Calculated properties

| Formula | Symmetry | Case | Theory | Remark | Result |
|---|---|---|---|---|---|
| Al2AsIn2P3 | R3m | -1.2% biaxial strain parallel to (0001) | GGA-PBE | - | strain normal to the (0001) plane 0.647 % |
| O4TiV | I-4m2 | initially of Imm2 symmetry | DFT-LDA | - | density 4.231 g/cm³; mean distance to the nearest neighbour 1.895 Å; lattice constant a 3.721 Å; lattice constant c 9.229 Å; shortest distance from V to another atom 1.887 Å |
| Cr2V | P-3m1 | - | GGA-PBEsol | - | formation energy 0.29 eV/atom |
| AlN4Sc2Y | Cm | -1% biaxial strain parallel to (001) | SevenNet-l3i5 (machine-learned potential) | - | volume 11.7 Å³/atom |
| B2FePt | Pmc2_1 | - | GGA-PBEsol | doubtful: the average over energy may be far from the value at the Fermi level itself, and can even change the other way | density of states within about 0.2 eV of the Fermi level 0.433 states/eV per atom |
| NbO4Ti | P2_1/c | - | GGA-PBEsol | - | density 5.119 g/cm³; mean distance to the nearest neighbour 1.985 Å; lattice constant a 5.576 Å; lattice constant b 4.720 Å; lattice constant c 5.595 Å; β of the conventional cell 115.5 ° |
| CGeO4 | Cc | - | LAK | doubtful | hole mass (harmonic mean over directions) 3.572 m_e |
| N3Nb2Ti | P-3m1 | - | MACE-MPA-0 (machine-learned potential) | - | shear modulus (Hill average) 112.8 GPa; Young's modulus (Hill average) 300.6 GPa; elastic constant C11 470.3 GPa; elastic constant C12 198.8 GPa; elastic constant C13 258.5 GPa; elastic constant C33 337.6 GPa |